Q: What does transition-state theory on r2SCAN+rVV10 with PBEsol's prefactor give for a F adatom on Rh(111) (remark: this method missed its lab check on barriers; the slab's magnetism may be an artefact; only a scale, as the barrier is under 3 kT)?
A: The adatom hop rate per path along the easy diffusion direction at 400 °C is 5.1e+11 s⁻¹.

Task: estimate the transition-state theory on r2SCAN+rVV10 result for a single W adatom on Mo(110) with Ta in a quarter of its top layer (remark: not checked against measurements; the added element's arrangement is assumed).
Answer: adatom hop rate per path along the easy diffusion direction at 25 °C 9.4e-11 s⁻¹, adatom hop rate per path along the easy diffusion direction at 100 °C 2.9e-06 s⁻¹, adatom hop rate per path along the easy diffusion direction at 250 °C 0.37 s⁻¹ and adatom hop rate per path along the easy diffusion direction at 400 °C 250 s⁻¹

Task: estimate the transition-state theory on RPBE with r2SCAN+rVV10's prefactor result for a single F adatom on bare CoSi2(111), ending in a Si-Co-Si trilayer (remark: the same calculation in r2SCAN+rVV10 missed its lab check on barriers).
Answer: adatom hop rate per path along the easy diffusion direction at 25 °C 1.1e-06 s⁻¹, adatom hop rate per path along the easy diffusion direction at 100 °C 0.0060 s⁻¹, adatom hop rate per path along the easy diffusion direction at 250 °C 110 s⁻¹ and adatom hop rate per path along the easy diffusion direction at 400 °C 27000 s⁻¹

Task: estimate the transition-state theory on PBEsol result for a single P adatom on Zr(0001) (remark: the same calculation in r2SCAN+rVV10 missed its lab check on barriers).
Answer: adatom hop rate per path along the easy diffusion direction at 25 °C 1.5e+08 s⁻¹, adatom hop rate per path along the easy diffusion direction at 100 °C 1.2e+09 s⁻¹, adatom hop rate per path along the easy diffusion direction at 250 °C 1.4e+10 s⁻¹ and adatom hop rate per path along the easy diffusion direction at 400 °C 5.5e+10 s⁻¹

Task: estimate the transition-state theory on RPBE with r2SCAN+rVV10's prefactor result for one Ni adatom on the Ir(111) surface biaxially compressed by 1.5% (remark: not checked against measurements).
Answer: adatom hop rate per path along the easy diffusion direction at 25 °C 1.5e+09 s⁻¹, adatom hop rate per path along the easy diffusion direction at 100 °C 6.7e+09 s⁻¹, adatom hop rate per path along the easy diffusion direction at 250 °C 3.8e+10 s⁻¹ and adatom hop rate per path along the easy diffusion direction at 400 °C 9.8e+10 s⁻¹

Q: What does transition-state theory on r2SCAN+rVV10 with PBEsol's prefactor give for a single W adatom on Cu(111) with Cr in a quarter of its top layer (remark: not checked against measurements; the search for paths was incomplete; a saddle lies slightly off the traced path; functionals disagree on its spin; the added element's arrangement is assumed)?
A: The adatom hop rate per path along the easy diffusion direction at 25 °C is 1.1e+09 s⁻¹, the adatom hop rate per path along the easy diffusion direction at 100 °C is 4.9e+09 s⁻¹, the adatom hop rate per path along the easy diffusion direction at 250 °C is 2.6e+10 s⁻¹ and the adatom hop rate per path along the easy diffusion direction at 400 °C is 6.4e+10 s⁻¹.

Q: What does transition-state theory on PBEsol with r2SCAN+rVV10's prefactor give for a P adatom on W(100) (remark: the same calculation in r2SCAN+rVV10 missed its lab check on barriers)?
A: The adatom hop rate per path along the easy diffusion direction at 25 °C is 3.2e-20 s⁻¹, the adatom hop rate per path along the easy diffusion direction at 100 °C is 1.1e-13 s⁻¹, the adatom hop rate per path along the easy diffusion direction at 250 °C is 2.9e-06 s⁻¹ and the adatom hop rate per path along the easy diffusion direction at 400 °C is 0.038 s⁻¹.

Task: estimate the transition-state theory on RPBE with r2SCAN+rVV10's prefactor result for a single Sb adatom on Al(111) (remark: the same calculation in r2SCAN+rVV10 missed its lab check on barriers).
Answer: adatom hop rate per path along the easy diffusion direction at 25 °C 4.2e+08 s⁻¹, adatom hop rate per path along the easy diffusion direction at 100 °C 2.3e+09 s⁻¹, adatom hop rate per path along the easy diffusion direction at 250 °C 1.6e+10 s⁻¹ and adatom hop rate per path along the easy diffusion direction at 400 °C 4.8e+10 s⁻¹

Q: What does transition-state theory on r2SCAN+rVV10 give for P_1 on bare monoclinic HfO<sub>2</sub>(-111) (remark: this method missed its lab check on barriers)?
A: The adatom hop rate per path along the easy diffusion direction at 25 °C is 1.1e-10 s⁻¹, the adatom hop rate per path along the easy diffusion direction at 100 °C is 3.8e-06 s⁻¹, the adatom hop rate per path along the easy diffusion direction at 250 °C is 0.59 s⁻¹ and the adatom hop rate per path along the easy diffusion direction at 400 °C is 440 s⁻¹.

Task: estimate the transition-state theory on r2SCAN+rVV10 result for a single Bi adatom on bare NiAl(110) (remark: this method missed its lab check on barriers).
Answer: adatom hop rate per path along the easy diffusion direction at 25 °C 19000 s⁻¹, adatom hop rate per path along the easy diffusion direction at 100 °C 770000 s⁻¹, adatom hop rate per path along the easy diffusion direction at 250 °C 5.2e+07 s⁻¹ and adatom hop rate per path along the easy diffusion direction at 400 °C 5.3e+08 s⁻¹

Q: What does transition-state theory on HSE06//r2SCAN+rVV10 with r2SCAN+rVV10's prefactor give for a single Bi adatom on monolayer WSe<sub>2</sub> (remark: the same calculation in r2SCAN+rVV10 missed its lab check on barriers; only a scale, as the barrier is under 3 kT)?
A: The adatom hop rate per path along the easy diffusion direction at 25 °C is 2.5e+11 s⁻¹, the adatom hop rate per path along the easy diffusion direction at 100 °C is 2.6e+11 s⁻¹, the adatom hop rate per path along the easy diffusion direction at 250 °C is 2.7e+11 s⁻¹ and the adatom hop rate per path along the easy diffusion direction at 400 °C is 2.8e+11 s⁻¹.

Q: What does transition-state theory on r2SCAN+rVV10 give for a single Cl adatom on Au(100) (remark: this method missed its lab check on barriers; only a scale, as the barrier is under 3 kT)?
A: The adatom hop rate per path along the easy diffusion direction at 250 °C is 1.5e+11 s⁻¹ and the adatom hop rate per path along the easy diffusion direction at 400 °C is 3e+11 s⁻¹.

Task: estimate the transition-state theory on r2SCAN+rVV10 result for an isolated Fe adatom on the bare TiC(100) surface (remark: this method missed its lab check on barriers).
Answer: adatom hop rate per path along the easy diffusion direction at 25 °C 3.3e+09 s⁻¹, adatom hop rate per path along the easy diffusion direction at 100 °C 1.4e+10 s⁻¹, adatom hop rate per path along the easy diffusion direction at 250 °C 7.7e+10 s⁻¹ and adatom hop rate per path along the easy diffusion direction at 400 °C 2e+11 s⁻¹

Q: What does transition-state theory on PBEsol with r2SCAN+rVV10's prefactor give for a single Al adatom on monolayer h-BN under 1.5% of biaxial tension (remark: the same calculation in r2SCAN+rVV10 missed its lab check on barriers; only a scale, as the barrier is under 3 kT)?
A: The adatom hop rate per path along the easy diffusion direction at 25 °C is 1.9e+11 s⁻¹, the adatom hop rate per path along the easy diffusion direction at 100 °C is 3.3e+11 s⁻¹, the adatom hop rate per path along the easy diffusion direction at 250 °C is 6e+11 s⁻¹ and the adatom hop rate per path along the easy diffusion direction at 400 °C is 8.5e+11 s⁻¹.

Task: estimate the transition-state theory on RPBE result for one Ag adatom on the Ni(111) surface biaxially compressed by 1.5% (remark: not checked against measurements; only a scale, as the barrier is under 3 kT).
Answer: adatom hop rate per path along the easy diffusion direction at 25 °C 2.3e+11 s⁻¹, adatom hop rate per path along the easy diffusion direction at 100 °C 3.1e+11 s⁻¹, adatom hop rate per path along the easy diffusion direction at 250 °C 4.3e+11 s⁻¹ and adatom hop rate per path along the easy diffusion direction at 400 °C 5.2e+11 s⁻¹

Q: What does transition-state theory on r2SCAN+rVV10 with rev-vdW-DF2's prefactor give for a single Ga adatom on bare tetragonal W2N(001), of the β-Mo2N type (remark: this method missed its lab check on barriers; the slab's magnetism may be an artefact; the surface is metastable, as it has a lower form)?
A: The adatom hop rate per path along the easy diffusion direction at 25 °C is 4.9e-05 s⁻¹, the adatom hop rate per path along the easy diffusion direction at 100 °C is 0.13 s⁻¹, the adatom hop rate per path along the easy diffusion direction at 250 °C is 1100 s⁻¹ and the adatom hop rate per path along the easy diffusion direction at 400 °C is 160000 s⁻¹.

Q: What does transition-state theory on r2SCAN+rVV10 give for a single Mo adatom on bare β-Si3N4(0001) (remark: this method missed its lab check on barriers; the search for paths was incomplete; a lower route may have been missed; the surface is metastable, as it has a lower form)?
A: The adatom hop rate per path along the easy diffusion direction at 25 °C is 9.4e-32 s⁻¹, the adatom hop rate per path along the easy diffusion direction at 100 °C is 5.6e-23 s⁻¹, the adatom hop rate per path along the easy diffusion direction at 250 °C is 5.6e-13 s⁻¹ and the adatom hop rate per path along the easy diffusion direction at 400 °C is 2e-07 s⁻¹.

Task: estimate the transition-state theory on RPBE with r2SCAN+rVV10's prefactor result for a single V adatom on TiN(111), with a full layer of O in the places of the next N (remark: the same calculation in r2SCAN+rVV10 missed its lab check on barriers; functionals disagree on its spin; an idealized termination).
Answer: adatom hop rate per path along the easy diffusion direction at 25 °C 0.068 s⁻¹, adatom hop rate per path along the easy diffusion direction at 100 °C 42 s⁻¹, adatom hop rate per path along the easy diffusion direction at 250 °C 65000 s⁻¹ and adatom hop rate per path along the easy diffusion direction at 400 °C 3.8e+06 s⁻¹

Q: What does transition-state theory on rev-vdW-DF2 with r2SCAN+rVV10's prefactor give for a lone Co atom adsorbed on H-covered Si(100)-2×1 (two H per dimer, one on each Si atom) (remark: the same calculation in r2SCAN+rVV10 missed its lab check on barriers; it lies within the top layers, so is no ordinary adatom; the saddle lies beneath the surface)?
A: The adatom hop rate per path along the easy diffusion direction at 25 °C is 5.8e-05 s⁻¹, the adatom hop rate per path along the easy diffusion direction at 100 °C is 0.16 s⁻¹, the adatom hop rate per path along the easy diffusion direction at 250 °C is 1300 s⁻¹ and the adatom hop rate per path along the easy diffusion direction at 400 °C is 190000 s⁻¹.

Q: What does transition-state theory on r2SCAN+rVV10 give for an individual Ag adatom on Ru(0001) at +3% (tensile) in-plane biaxial strain (remark: not checked against measurements)?
A: The adatom hop rate per path along the easy diffusion direction at 25 °C is 5.6e+10 s⁻¹.

Q: What does transition-state theory on r2SCAN+rVV10 give for a single V adatom on monolayer WS<sub>2</sub> (remark: this method missed its lab check on barriers)?
A: The adatom hop rate per path along the easy diffusion direction at 25 °C is 1400 s⁻¹, the adatom hop rate per path along the easy diffusion direction at 100 °C is 130000 s⁻¹, the adatom hop rate per path along the easy diffusion direction at 250 °C is 2.4e+07 s⁻¹ and the adatom hop rate per path along the easy diffusion direction at 400 °C is 4.3e+08 s⁻¹.

Task: estimate the transition-state theory on rev-vdW-DF2 with r2SCAN+rVV10's prefactor result for an isolated Zr adatom on the bare ZrN(100) surface (remark: the same calculation in r2SCAN+rVV10 missed its lab check on barriers; the program warned about an electronic state).
Answer: adatom hop rate per path along the easy diffusion direction at 25 °C 0.28 s⁻¹, adatom hop rate per path along the easy diffusion direction at 100 °C 110 s⁻¹, adatom hop rate per path along the easy diffusion direction at 250 °C 94000 s⁻¹ and adatom hop rate per path along the easy diffusion direction at 400 °C 4e+06 s⁻¹

Q: What does transition-state theory on PBEsol give for an individual W adatom on Ti(0001) at +3% (tensile) in-plane biaxial strain (remark: not checked against measurements; functionals disagree on its spin; the prefactor is assumed, and may be tenfold off)?
A: The adatom hop rate per path along the easy diffusion direction at 25 °C is 1.2e+10 s⁻¹, the adatom hop rate per path along the easy diffusion direction at 100 °C is 5.2e+10 s⁻¹ and the adatom hop rate per path along the easy diffusion direction at 250 °C is 3.1e+11 s⁻¹.

Q: What does transition-state theory on HSE06//r2SCAN+rVV10 with r2SCAN+rVV10's prefactor give for an isolated Ag atom adsorbed on the bare (10-10) facet of wurtzite ZnO (remark: the same calculation in r2SCAN+rVV10 missed its lab check on barriers; only a scale, as the barrier is under 3 kT)?
A: The adatom hop rate per path along the easy diffusion direction at 250 °C is 6.1e+10 s⁻¹ and the adatom hop rate per path along the easy diffusion direction at 400 °C is 1.1e+11 s⁻¹.

Q: What does transition-state theory on PBEsol with r2SCAN+rVV10's prefactor give for an In adatom on Re(0001) (remark: the same calculation in r2SCAN+rVV10 missed its lab check on barriers)?
A: The adatom hop rate per path along the easy diffusion direction at 25 °C is 3.2e+10 s⁻¹ and the adatom hop rate per path along the easy diffusion direction at 100 °C is 6.8e+10 s⁻¹.

Task: estimate the transition-state theory on rev-vdW-DF2 result for an isolated Cr adatom on the bare RuAl(110) surface (remark: the same calculation in r2SCAN+rVV10 missed its lab check on barriers).
Answer: adatom hop rate per path along the easy diffusion direction at 25 °C 0.47 s⁻¹, adatom hop rate per path along the easy diffusion direction at 100 °C 200 s⁻¹, adatom hop rate per path along the easy diffusion direction at 250 °C 200000 s⁻¹ and adatom hop rate per path along the easy diffusion direction at 400 °C 9.2e+06 s⁻¹

Task: estimate the transition-state theory on r2SCAN+rVV10 result for one Ir adatom on the Ag(111) surface biaxially compressed by 1.5% (remark: not checked against measurements; functionals disagree on its spin; only a scale, as the barrier is under 3 kT).
Answer: adatom hop rate per path along the easy diffusion direction at 25 °C 5.2e+11 s⁻¹, adatom hop rate per path along the easy diffusion direction at 100 °C 6.5e+11 s⁻¹, adatom hop rate per path along the easy diffusion direction at 250 °C 8.5e+11 s⁻¹ and adatom hop rate per path along the easy diffusion direction at 400 °C 9.7e+11 s⁻¹

Q: What does transition-state theory on HSE06//r2SCAN+rVV10 give for a single Pb adatom on monolayer MoSe<sub>2</sub> (remark: the same calculation in r2SCAN+rVV10 missed its lab check on barriers; the prefactor is assumed, and may be tenfold off; only a scale, as the barrier is under 3 kT)?
A: The adatom hop rate per path along the easy diffusion direction at 400 °C is 1.1e+12 s⁻¹.

Task: estimate the transition-state theory on r2SCAN+rVV10 result for a Si adatom on Ta(100) (remark: this method missed its lab check on barriers).
Answer: adatom hop rate per path along the easy diffusion direction at 25 °C 2.5e-29 s⁻¹, adatom hop rate per path along the easy diffusion direction at 100 °C 5.5e-21 s⁻¹, adatom hop rate per path along the easy diffusion direction at 250 °C 1.8e-11 s⁻¹ and adatom hop rate per path along the easy diffusion direction at 400 °C 3.3e-06 s⁻¹

Q: What does transition-state theory on RPBE with r2SCAN+rVV10's prefactor give for an Ag adatom on Os(0001) (remark: the same calculation in r2SCAN+rVV10 missed its lab check on barriers; only a scale, as the barrier is under 3 kT)?
A: The adatom hop rate per path along the easy diffusion direction at 25 °C is 7.5e+10 s⁻¹, the adatom hop rate per path along the easy diffusion direction at 100 °C is 1.3e+11 s⁻¹, the adatom hop rate per path along the easy diffusion direction at 250 °C is 2.4e+11 s⁻¹ and the adatom hop rate per path along the easy diffusion direction at 400 °C is 3.5e+11 s⁻¹.

Task: estimate the transition-state theory on RPBE with r2SCAN+rVV10's prefactor result for a single Cu adatom on Pt(111) under 1.5% of biaxial compression (remark: not checked against measurements).
Answer: adatom hop rate per path along the easy diffusion direction at 25 °C 6.2e+09 s⁻¹, adatom hop rate per path along the easy diffusion direction at 100 °C 2.1e+10 s⁻¹ and adatom hop rate per path along the easy diffusion direction at 250 °C 8.2e+10 s⁻¹

Task: estimate the transition-state theory on r2SCAN+rVV10 result for a single Sn adatom on bare WC(0001), ending in W (remark: this method missed its lab check on barriers).
Answer: adatom hop rate per path along the easy diffusion direction at 25 °C 1.1e+09 s⁻¹, adatom hop rate per path along the easy diffusion direction at 100 °C 4.4e+09 s⁻¹, adatom hop rate per path along the easy diffusion direction at 250 °C 2.2e+10 s⁻¹ and adatom hop rate per path along the easy diffusion direction at 400 °C 5.3e+10 s⁻¹